First-principles data

## tetragonal CsAgCl$_{2}$
r2SCAN+rVV10 and r2SCAN results
Fröhlich α (electrons): 3.04
electron polaron stabilization energy: 59 meV
electron polaron effective mass: 0.68 m_e
Fröhlich α (holes): 8.61
average ħω_LO: 19 meV

## Mg$_{2}$Cr$_{3}$TiS$_{8}$ (R$\bar{3}$m), at 600 kelvin
DFT (r2SCAN) results
phonon frequency below which 50% of the heat is carried: 58 1/cm
phonon frequency below which 90% of the heat is carried: 149 1/cm

## δ′-dititanium nitride, at 600 kelvin
DFT (r2SCAN) results
ω at 50% κ$_{ph}$ accumulation (100 nm grains): 146 1/cm
ω at 90% κ$_{ph}$ accumulation (100 nm grains): 251 1/cm

## MnPdAsO6 (C2/c), at 600 K
r2SCAN+U results
phonon thermal conductivity (κ$_{ph}$): 6.3 W/(m K)
lattice thermal conductivity without isotope scattering: 6.3 W/(m K)
κ$_{lat}$ (grain size 100 nm): 5.1 W/(m K)
lattice component of thermal diffusivity: 1.7 mm²/s
C$_{V}$: 3.72 MJ/(m³ K)
heat-capacity-weighted anharmonic phonon linewidth as a percentage of frequency: 2.2

## Mn$_{3}$B$_{4}$ (Immm), at 300 kelvin
DFT (r2SCAN) results
remark: metallic, and in good metals electrons carry most of the heat; the lattice part leaves out scattering by electrons, so may be too high
electronic thermal conductivity at 300 K from the Wiedemann–Franz law (PBEsol): 22 W/(m K)
phonon thermal conductivity (κ$_{ph}$): 60 W/(m K)
lattice thermal conductivity without isotope scattering: 61 W/(m K)
κ$_{lat}$ (grain size 100 nm): 24 W/(m K)
lattice component of thermal diffusivity: 17 mm²/s
C$_{V}$: 3.45 MJ/(m³ K)
heat-capacity-weighted anharmonic phonon linewidth as a percentage of frequency: 0.56
lab value: thermal conductivity 8.6 W/(m K)

## BaYMgNbO$_{6}$ (P1)
DFT (r2SCAN) results
remark: without LO-TO splitting
maximum zone-center phonon frequency (no LO-TO splitting): 751 1/cm

## ZrMo2O8 (C2/m)
r2SCAN+rVV10 results
maximum phonon frequency: 1007 1/cm
DOS-weighted average phonon frequency ω$_{av}$: 385 1/cm
Debye temperature θ$_{D}$ from the average phonon frequency: 739 K
largest phonon band gap: 281 1/cm
zero-point vibrational energy (ZPVE): 71.6 meV atom⁻¹
constant-volume specific heat capacity at 298 K: 0.494 J/(g K)

## Cu$_{4}$O$_{3}$ (I4$_{1}$/amd)
DFT (r2SCAN) results
pressure coefficient dω/dp of the highest optical phonon: 6.8 cm-1/GPa
−d ln ω$_{max}$/d ln V: 1.36
minimum mode Grüneisen parameter γ$_{min}$ (ω ≥ 50 cm-1): -0.6
volumetric elastic modulus: 132 GPa